Computed values

| crystal | symmetry | functional | result |
|---|---|---|---|
| Ga7InCa2 | P-4m2 | r2SCAN | unscreened plasma energy of free electrons 4.43 eV; least unscreened plasma energy over polarisations 2.52 eV; lowest plasmon 12.98 eV; sunlight absorbed by an opaque piece 37 %; daylight through a 10 nm film 14 %; width of hyperbolic range 0.22 eV |
| CeTlS2Cl | P21/m | r2SCAN+rVV10 | volume 29.2 Å³/atom |
| NpY2Li3Te6 | C2/m | r2SCAN+rVV10 | volume 28.9 Å³/atom |
| CoTb7I12 | R-3 | r2SCAN+rVV10 | mean Bader charge (Tb) 1.58 e; mean Bader charge (Co) -2.73 e; mean Bader charge (I) -0.69 e |